Calculated properties

Within r2SCAN on HSE06 geometries, Cu on Si's site in diamond cubic Si (Fd-3m) (charge 0, spin 1/2, about Cs symmetry, nucleus: Si with 4 Si at 2.36 to 2.37 Å, 3.87 Å from the atom with the most spin, mean of 2 alike) (remark: not the lowest state that a search found; not HSE06's ground state; may be spin-contaminated; sensitive to the k-mesh) is found to have a net spin on the atom (in its Voronoi cell) of 0.022 electrons. The titanium–vacancy complex ($\mathrm{Ti_{Hf}}$–$\mathrm{V_{O}}$) in m-hafnia (charge -1, spin 1/2, on the O site with 3 Hf at a mean 2.08 Å, about C1 symmetry, nucleus: Hf with 6 O at 2.03 to 2.27 Å, 3.31 Å from the atom with the most spin) was studied in DD-PBE0 on HSE06 geometries, where its net spin on the atom (in its Voronoi cell) equals -0.043 electrons.